Pb₃Sn₂HgTe₆ (Pm)
functional: HSEsol
density of states within about 0.4 eV of the Fermi level: 0.095 states/eV per atom

L12 ZrRh₃ (Pm3̄m), Na dopant on a Zr site, on 1 of 8 sublattice sites
functional: r²SCAN
density of states within about 0.4 eV of the Fermi level: 0.870 states/eV per atom

La₈Ge₅As (I4̄)
functional: HSE06
density of states within about 0.4 eV of the Fermi level: 0.546 states/eV per atom

D88 Zr₅Si₃, Ir dopant on a Zr site (8-fold site), on 1 of 20 sublattice sites
functional: PBEsol
density of states within about 0.4 eV of the Fermi level: 0.599 states/eV per atom

AsP (P2₁/m)
functional: HISS
density of states within about 0.4 eV of the Fermi level: 0.080 states/eV per atom

CrAg₃S₄ (I4̄2m)
functional: r²SCAN
density of states within about 0.4 eV of the Fermi level: 0.409 states/eV per atom
spin polarisation near the Fermi level: 61.60 %
largest spin moment on one atom: 1.532 μB

Sc₇Si₂Te₂ (Imm2), Br dopant on a Te site (7-fold site), on 1 of 6 sublattice sites
functional: OFR2
density of states within about 0.4 eV of the Fermi level: 0.959 states/eV per atom

NaZr2AsTe2 (R-3m)
functional: r²SCAN
density of states within about 0.4 eV of the Fermi level: 0.296 states/eV per atom